Computed values

At the mBJ level, ordered AlAs0.25Sb0.75 (No. 7) shows a directional harmonic mean hole mass ⟨1/m_h*⟩⁻¹ of 0.270 m0.
At the r²SCAN level, Na3NbO8 (No. 121) (remark: without LO-TO splitting) shows a highest optical phonon frequency at Γ of 908 1/cm.